Simulation summary

According to r2SCAN+rVV10 on rescaled rev-vdW-DF2 geometries, interstitial S beneath the Si-terminated (10-11) surface of hexagonal MoSi2 (S in its lowest-energy position at 2.15–4.3 Å depth, 1.4 atoms nm⁻²) (remark: the same calculation in rev-vdW-DF2 missed its lab check on pure metals; metastable, as a structure with a displaced host atom lies over 1 eV lower) has an absorption energy (S taken from gaseous H2S minus H2, negative if exothermic) of 6.21 eV and an energy relative to S on the surface of 7.81 eV.

At the rev-vdW-DF2 level, Cl occupying an interstitial site under the (131) surface of TiSi2 in the C54 structure with mixed Si/Ti termination (axes a < b < c, 1.4 Cl atoms/nm², most stable site 2.15–4.3 Å below the surface) (remark: this method missed its lab check on pure metals; a host atom moved far off its site; metastable, as a structure with a displaced host atom lies over 1 eV lower) shows an absorption energy (Cl taken from gaseous HCl minus ½ H2, negative if exothermic) of 4.35 eV and an energy relative to Cl on the surface of 6.37 eV.

At the RPBE on rescaled rev-vdW-DF2 geometries level, subsurface interstitial B under the Ru(10-11) surface (1.5 B atoms/nm², most stable site 2.15 to 4.3 Å deep) (remark: the same calculation in rev-vdW-DF2 missed its lab check on pure metals) shows an absorption energy (B taken from gaseous BH3 minus 3/2 H2, negative if exothermic) of -0.07 eV and an energy relative to B on the surface of 1.91 eV.

At the r2SCAN+rVV10 on rescaled rev-vdW-DF2 geometries level, an interstitial B atom beneath the Rh(110) surface (1.6 B atoms/nm², lowest-energy site within 2.15 Å below the surface) (remark: the same calculation in rev-vdW-DF2 missed its lab check on pure metals; a host atom moved far off its site) shows an absorption energy (B taken from gaseous BH3 minus 3/2 H2, negative if exothermic) of -1.38 eV and an energy relative to B on the surface of 0.53 eV.

At the RPBE on rescaled rev-vdW-DF2 geometries level, an interstitial C atom beneath the W(100) surface (C in its lowest-energy position at 2.15–4.3 Å depth, 1.2 atoms nm⁻²) (remark: the same calculation in rev-vdW-DF2 missed its lab check on pure metals) shows an absorption energy (C taken from gaseous CH4 minus 2 H2, negative if exothermic) of 3.02 eV and an energy relative to C on the surface of 2.94 eV.

At the RPBE on rescaled rev-vdW-DF2 geometries level, Si-terminated TaSi2(10-12) with subsurface interstitial S (1.0 S atoms/nm², lowest-energy site within 2.15 Å below the surface) (remark: the same calculation in rev-vdW-DF2 missed its lab check on pure metals; a host atom moved far off its site; metastable, as a structure with a displaced host atom lies over 1 eV lower) shows an absorption energy (S taken from gaseous H2S minus H2, negative if exothermic) of 3.74 eV and an energy relative to S on the surface of 5.44 eV.

At the rev-vdW-DF2 level, an interstitial F atom beneath the Mo(100) surface (F in its lowest-energy position at 2.15–4.3 Å depth, 1.3 atoms nm⁻²) (remark: this method missed its lab check on pure metals) shows an absorption energy (F taken from gaseous HF minus ½ H2, negative if exothermic) of 4.05 eV and an energy relative to F on the surface of 5.73 eV.

According to r2SCAN+rVV10 on rescaled rev-vdW-DF2 geometries, atomic sulfur occupying a subsurface interstice of the stepped Ir(211) facet (S in its lowest-energy position at 2.15–4.3 Å depth, 1.4 atoms nm⁻²) (remark: the same calculation in rev-vdW-DF2 missed its lab check on pure metals; metastable, as a structure with a displaced host atom lies over 1 eV lower) has an absorption energy (S taken from gaseous H2S minus H2, negative if exothermic) of 4.79 eV and an energy relative to S on the surface of 7.41 eV.